Computed values

We ran HSE06 ΔSCF on r2SCAN+rVV10 geometries on a Br atom (bonded to Br, and to Hf of the surface) of intact adsorbed Br2 on hydroxylated m-HfO₂(1̄11) slab with 2.3 singly coordinated and 2.3 bridge-bonded OH groups per nm² of surface (adsorbed at an areal density of 0.76/nm²) (remark: not checked against measurements; less sure, as electrons probably drifted into a level that the hole pulls down) and found that its Br 3d5/2 core-level shift with respect to Br bound to another Br in gaseous Br₂ is -1.78 eV.